Calculated properties

We ran r2SCAN on Ti substituting for Al at the metastable form of the Σ5 (310)[001] symmetric tilt grain boundary in θ-CuAl2 (substituting on the most compressed Al site, one solute atom per 0.91 nm²) (remark: not checked against measurements) and found that its energy of the segregated solute minus that of the solute on a substitutional site in bulk CuAl2 is 0.28 eV.